First-principles data

orthorhombic BaSrHfZrO6 (Pmmm), +2.25% shear strain between [001] and [010] / PBEsol (remark: doubtful: the cells may differ in a second way, such as a distortion that only some of them made, so their differences needn't come from the stated change) / mean electron effective mass 0.48 electron masses
tetragonal PbSrZr2O6 (P4/mmm), on the lattice of PbSrTi2O6 / r2SCAN (remark: doubtful) / mean electron effective mass 0.84 electron masses